Computed values

- CuScS2 in P3m1, no. 156: r2SCAN+rVV10 rigidity modulus 41 GPa, modulus of elasticity in tension 107 GPa
- BaPtAs in P213: r2SCAN rigidity modulus 24 GPa, modulus of elasticity in tension 66 GPa
- NaPtCu in Imma, no. 74: r2SCAN rigidity modulus 50 GPa, modulus of elasticity in tension 128 GPa
- WSeS in Pnnm, no. 58: r2SCAN+rVV10 rigidity modulus 39 GPa, modulus of elasticity in tension 96 GPa
- Cu4NiIn3Te8 in P-4, no. 81: r2SCAN rigidity modulus 19 GPa, modulus of elasticity in tension 52 GPa
- SiH2S in Amm2, no. 38: r2SCAN+rVV10 rigidity modulus 10 GPa, modulus of elasticity in tension 26 GPa
- dolomite-type BaSn(BO3)2: r2SCAN rigidity modulus 43 GPa, modulus of elasticity in tension 114 GPa
- ZrTi2N3 in Fddd, no. 70: r2SCAN rigidity modulus 172 GPa, modulus of elasticity in tension 425 GPa